Calculated properties

r2SCAN run on Bi2TiO5 (bismuth titanium oxide) in Cmc21, #36, (310)-oriented surface, terminated by O over O, from the bulk band edges finished: ionization potential = 7.1 eV
HSE06 run on Ag2O3 (silver oxide) in Fdd2, #43, (111)-oriented surface, terminated by O over Ag, from the bulk band edges finished: ionization potential = 7.5 eV
HSE06 run on CaP (calcium phosphide) in P-62m, #189, (10-11)-oriented surface, terminated by half a plane of Ca over CaP, from the bulk band edges finished: ionization potential = 2.9 eV
r2SCAN run on Mg(ClO4)2 in P21/c, #14, (011)-oriented surface, terminated by O over half a plane of O, Cl and 2 O, from the bulk band edges finished: ionization potential = 9.7 eV
r²SCAN+rVV10 run on KCdCl3 (potassium cadmium chloride) in Pnma, #62, (101)-oriented surface, terminated by Cl over K, from the bulk band edges finished: ionization potential = 7.5 eV
r2SCAN run on CaAgF3 (calcium silver fluoride) in Pnma, #62, (010)-oriented surface, terminated by AgF over F, from the bulk band edges finished: ionization potential = 6.5 eV
r²SCAN+U run on monoclinic FeNbO4 in P2/c, #13, (011)-oriented surface, terminated by O over Fe, from the bulk band edges finished: ionization potential = 6.8 eV
r2SCAN run on LiLa2HO3 in Immm, (011) surface, ending in half a plane of LiH over O, from the bulk band edges finished: ionization potential = 4.8 eV
r2SCAN run on Ta2O5 in Pbam, (110) surface, ending in O over O and Ta, from the bulk band edges finished: ionization potential = 7.7 eV
r2SCAN run on LuCuS2 in P3m1, (10-12) surface, ending in S over Cu, from the bulk band edges finished: ionization potential = 4.9 eV
r2SCAN run on La6IrO12 (lanthanum iridium oxide) in R-3, #148, (10-11)-oriented surface, terminated by O over LaO, from the bulk band edges finished: ionization potential = 5.0 eV
HSE06 run on inverse spinel Zn2SnO4 in Imma, #74, (001)-oriented surface, terminated by Sn2O4 over Zn, from the bulk band edges finished: ionization potential = 6.6 eV [lab value: Zn2SnO4 (Fd-3m): ionisation energy 7.94 eV]